DFT results

N on As's site with added H near the interface of Al2O3 on As-terminated In0.5Ga0.5As(001), 3.8 Å inside the In₀.₅Ga₀.₅As from interface 1, where its top As-terminated (001) surface meets Al₂O₃ by TASK (remark: one site in one model; a metastable level in HSE06; includes a wider rearrangement of the stack; the same calculation in HSE06 missed its lab check) → defect transition level (0/-1) above E_V of In₀.₅Ga₀.₅As 0.73 eV